Calculated properties

When the etch step CF3I(g) → CF3 (on 1 O and 1 Ti) + I (on 1 Ti), with the surface's Ti-O parted (CF3I breaking its C-I bond) on unmodified anatase TiO2(001) (surface unit cell of 1.28 nm²) is calculated with r²SCAN+rVV10 (remark: the surface is metastable, as it has a lower form), the QTAIM charge of the reacting Ti atom in the transition state is 2.22 e, the QTAIM charge of the reacting O atom in the transition state is -0.92 e, the QTAIM charge of the reacting C atom in the transition state is 2.18 e and the QTAIM charge of the reacting I atom in the transition state is -0.26 e.